Calculated properties

[r2SCAN meta-GGA] RbAu2TaTe4 (space group P2): V/N = 37 A^3/atom
[r2SCAN meta-GGA] Ca3B10C4 (space group Amm2), non-spin-polarized: crystallographic density Dx = 2.52 g cm⁻³, E_coh per atom = 6.17 eV per atom, total density of states (TDOS) at EF = 0.08 per eV per atom
[r2SCAN+rVV10] LiF·3H2O (space group P6322): heat of formation = -1.4 eV per atom
[r2SCAN meta-GGA] Sc3Co4Al (space group R-3m): V/N = 14 A^3/atom
[r2SCAN meta-GGA] MnPdAu (space group Imm2): magnetization M = 0.0 μ_B/atom
[DFT (PBE)] clinopyroxene MgGeO3: crystallographic density Dx = 4.25 g cm⁻³, E_compound − E_competing phases = -24 meV atom⁻¹, E_coh per atom = 5.04 eV per atom; vs lab value: MgGeO3 (ilmenite, R-3): density 4.97 g/cm³
[r2SCAN+rVV10] Y2GeCl2 (space group R-3m): V/N = 26 A^3/atom
[r2SCAN+rVV10] Cs2CoO3 (space group C2/m): crystallographic density Dx = 4.81 g cm⁻³, E_coh per atom = 4.01 eV per atom
[DFT (PBE)] CsSnF3 (space group R3m): calculated smallest direct gap = 3.24 eV
[r2SCAN+rVV10] Cs2ThUTe6 (space group Fm-3m): crystallographic density Dx = 5.82 g cm⁻³, E_compound − E_competing phases = 120 meV atom⁻¹, E_coh per atom = 4.01 eV per atom, total density of states (TDOS) at EF = 0.37 per eV per atom
[r2SCAN meta-GGA] BaAs2O6 (space group P-31m): heat of formation = -1.9 eV per atom
[HSE06 under pressure (with r2SCAN+rVV10's cells and pressures)] LiAg3I4 (space group P-43m): HSE06 band gap volume deformation potential = -0.69 eV, HSE06 minimum direct gap deformation potential dE_g^dir/d ln V = -0.69 eV